ZrSnI4Cl2 (P-1, No. 2) by hybrid DFT (HSE06) → hole effective mass (harmonic mean over directions) 0.670 m₀, arithmetic mean of the Voigt and Reuss shear moduli 7.77 GPa, E_Hill 18.92 GPa, ω_max(Γ) of the simulation cell 268.6 cm^-1, E_mix (ref. SnZrCl6 and SnZrI6, both R-3) 16.76 meV atom⁻¹, Poisson's ratio (Hill) 0.217
P2S3 (diphosphorus trisulfide) (Pnma, No. 62) by rVV10 → hole effective mass (harmonic mean over directions) 0.714 m₀
RbTaOI2Br2 (C2) by r2SCAN+D3(BJ) (remark: doubtful) → hole effective mass (harmonic mean over directions) 0.777 m₀
BiHgKBr3Cl3 (P1, No. 1) by AM05 (remark: doubtful) → hole effective mass (harmonic mean over directions) 2.843 m₀
MgBaO2 (P4/nmm, No. 129) by r2SCAN+rVV10 (remark: doubtful) → hole effective mass (harmonic mean over directions) 1.445 m₀
HgMgO2 (R-3m, No. 166) by WC → hole effective mass (harmonic mean over directions) 1.307 m₀
Na2CsSbSe3S (Cm, No. 8) by DFT (r2SCAN) → hole effective mass (harmonic mean over directions) 1.587 m₀, ω_max(Γ) of the simulation cell 365.5 cm^-1, E_mix (ref. CsNa2SbSe4 and CsNa2SbS4, both I-42m) 0.989 meV atom⁻¹
ZnPtTaLi (F-43m, No. 216) by DFT (LDA) → hole effective mass (harmonic mean over directions) 0.297 m₀
Ca3SrCl4Br4 (Cm, No. 8) by DFT (r2SCAN) (remark: doubtful) → hole effective mass (harmonic mean over directions) 1.663 m₀
Zn7MgS4O4 (Cm, No. 8) by DFT (r2SCAN) (remark: doubtful) → hole effective mass (harmonic mean over directions) 0.570 m₀
HfZnN2 (I-42d, No. 122) by DFT-PBEsol (remark: doubtful) → hole effective mass (harmonic mean over directions) 1.376 m₀
Sc2GeSe4 (C2/m, No. 12) by DFT (r2SCAN) → hole effective mass (harmonic mean over directions) 0.752 m₀